First-principles data

We ran PBEsol on HSE06 geometries on a pair made of a Ta atom occupying a Hf lattice site and a Sc atom occupying a Hf lattice site in m-HfO<sub>2</sub> (charge +1, spin 1/2, about C1 symmetry, nucleus: Hf with 7 O at 2.04 to 2.21 Å, 2.14 Å from the atom with the most spin) and found that its net spin on the atom (in its Voronoi cell) is -0.010 electrons.